DFT (PBE) predicts that VSi₂C₃ (P3m1, No. 156) (in the unit cell of MoSi₂C₃) has an average distance from each atom to its closest neighbor of 1.922 Å and a V-site bond length averaged over the 4 nearest neighbours of 1.983 Å.

DFT (r2SCAN) gives Ta6NbC7 (Immm) (+1% biaxial strain in the (001) plane, other dimensions held) an average distance from each atom to its closest neighbor of 2.238 Å, a minimum first-shell distance around C of 2.228 Å and a distance from carbon to the furthest atom in its first coordination sphere of 2.259 Å.

DFT (PBEsol) gives Co3Pd3In2Bi2 (Pmm2) (on the lattice of Co3Ag3In2Bi2) an average distance from each atom to its closest neighbor of 2.562 Å and a Pd-site bond length averaged over the 11 nearest neighbours of 2.913 Å.

DFT (r2SCAN) predicts that NaPt4Sb2 (R-3m) (on the lattice of NaCu4Sb2) has an average distance from each atom to its closest neighbor of 2.643 Å and a mean first-shell distance ⟨R⟩ for the Pt site of 2.855 Å.

DFT (PBE) predicts that Pt3PdSi4 (Pm) (on the lattice of Pt3NiSi4) has an average distance from each atom to its closest neighbor of 2.421 Å and a Pd-site bond length averaged over the 10 nearest neighbours of 2.644 Å.

DFT (PBEsol) predicts that BiF3 (Fm-3m) (started as Fm-3m) (remark: doubtful) has an average distance from each atom to its closest neighbor of 2.465 Å and a shortest Bi–X distance (X any atom) of 2.465 Å.

DFT (PBEsol) gives Li₂NiIn (F-43m, No. 216) (in the unit cell of Li₂PdIn) an average distance from each atom to its closest neighbor of 2.733 Å and a Ni-site bond length averaged over the 8 nearest neighbours of 2.733 Å.

DFT (PBEsol) predicts that WO₃ (Pbcm, No. 57) (remark: doubtful) has an average distance from each atom to its closest neighbor of 1.801 Å and a shortest W–X distance (X any atom) of 1.764 Å.